formula  symmetry  functional  remark  result
AuAgF6  R-3, #148  DFT-PBEsol  -  Hill shear modulus 7.57 GPa; E_VRH 19.36 GPa; elastic stiffness coefficient c11 23.78 GPa; elastic stiffness coefficient c12 3.01 GPa; elastic stiffness coefficient c13 14.61 GPa
zinc metavanadate  C2, #5  PBEsol+DMFT  -  largest long-lived d-shell local moment in the paramagnetic state 0.049 Bohr magnetons; maximum short-time (τ = 0) d-shell moment 1.468 Bohr magnetons
TiTa3N4  P-6m2, #187  DFT-r2SCAN  -  ab-plane electron-phonon resistivity at 300 K 39.67 μΩ cm; phonon-limited resistivity along the c axis at 300 K 474.0 μΩ cm; electron-phonon coupling parameter 0.616; electron mean free path (EMFP) at 300 K 3.445 nm
Sr2OTe  P4/nmm, #129  HSEsol  -  theoretical minimum direct band gap 2.751 eV
CuCNTe  R3m, #160  PET-OMAD-S (machine-learned potential)  without LO-TO splitting  top zone-centre optical mode 2171 cm^-1
SrCaZn  P4/nmm  DFT-r2SCAN  without LO-TO splitting  top zone-centre optical mode 210 cm^-1
InBPSb  R3m, #160  vdW-DF3-opt1  -  electron band mass 0.31 mₑ
TaRuAgNi  Pmmm, #47  DFT-PBEsol  -  Hill-averaged Poisson ratio 0.302; vL (polycrystal) 5.341 km/s; speed of sound (shear waves, polycrystal) 2.844 km/s; Debye temperature from elastic constants 390.9 K